First-principles data

When a Cu interstitial defect (Cu<sub>i</sub>) in monoclinic HfO<sub>2</sub> (space group P2<sub>1</sub>/c, No. 14) (in its lowest form at each charge) is calculated with r2SCAN (remark: not checked against measurements), the charge-state transition level (+1/-1) referenced to the VBM is 4.02 eV, the d(E<sub>T</sub> − E<sub>V</sub>)/dp, +1/-1 level is 21 meV/GPa and the rate of change with pressure of E<sub>C</sub> − E<sub>T</sub> for the (+1/-1) level is -15 meV/GPa.
We ran r²SCAN-D4//ωB97X-D3(BJ) on the gas-phase dissociative ionization e⁻ + InMe(Me-amd) → InMe⁺ + Me-amd + 2 e⁻ (Me-amd: N,N'-dimethylacetamidinato) (remark: not checked against measurements) and found that its thermochemical threshold E<sub>th</sub>(0 K) is 9.23 eV.
We ran r²SCAN + T-matrix and Boltzmann transport on a substitutional B atom (B<sub>C</sub>) in cubic diamond (C) (charge -1, no free-carrier scattering, 1e20 defects/cm³) (remark: this method missed its lab check on dopants that give free carriers) and found that its lattice thermal conductivity (T = 300 K, boundary mean free path Λ<sub>b</sub> = 20 nm) is 76.7 W/(m K), its lattice thermal conductivity (T = 300 K, boundary mean free path Λ<sub>b</sub> = 100 nm) is 300 W/(m K) and its lattice thermal conductivity (T = 300 K, boundary mean free path Λ<sub>b</sub> = 1000 nm) is 1090 W/(m K).
When gaseous Zr2(NMe2)8 in the saturated vapor over solid Zr2(NMe2)8 (molecular crystal, space group C2/c, 2 formula units per primitive cell, hypothetical packing copied from the Hf analogue) is calculated with PBE0-D4//rev-vdW-DF2 (remark: the same calculation in rev-vdW-DF2 missed its lab check on differences between like compounds; melting and decomposition are ignored; this method overstates metal-organics' vapor pressures, on average over tenfold; a very soft mode may overstate the entropy and pressure), the mol. frac. at temp. where VP is 1 Torr is 4e-12.
We ran HSE06 on r²SCAN geometries on an O atom (bonded to 3 In and 1 Zn; 3.43 Å from the defect) at an O vacancy holding one H (charge +1; as H on metal; the missing O was bonded to 2 In and 1 Zn; nearest metals In at 2.0 Å, Zn at 2.1 Å, In at 2.1 Å, Ga at 3.5 Å and In at 3.5 Å) in amorphous InGaZnO_x (In/Ga/Zn molar ratio 4/2/3) (remark: such values missed their lab check; a learned potential made the glass) and found that its oxygen-17 quadrupolar coupling C_Q is 2.41 MHz.
We ran RPBE on rescaled r²SCAN geometries on cleavage through a sheet of Si on Pt sites in the (111) plane of Pt (space group Fm-3m) (3.72 Si per nm² or 1 per 4 primitive cells of the plane, neutral cell, cut between atomic planes 2.27 Å apart) (remark: not checked against measurements) and found that its relaxed work of separation W<sub>sep</sub> (both surfaces combined) is 2.26 J m⁻².
When the reaction RuI<sub>2</sub>(CO)<sub>3</sub>(g) → RuI<sub>2</sub>(CO)<sub>2</sub>(g) + CO(g) is calculated with ωB97M-V//ωB97X-D3(BJ) (remark: not checked against measurements), the bond strength (BDE, 0 K) is 1.24 eV.
We ran r²SCAN+rVV10 on TiCl<sub>4</sub> on AlN(0001) with F:top-Al = 3:4 (coverage 1.00 per nm², intact) (remark: the slab has an unscreened polarization field; a bond of the surface opens) and found that its closest bonding distance of adsorbate Cl to surface Al is 2.29 Å, its closest bonding distance of adsorbate Ti to surface F is 2.02 Å and its largest change in titanium-chlorine bond length on adsorption is 0.375 Å.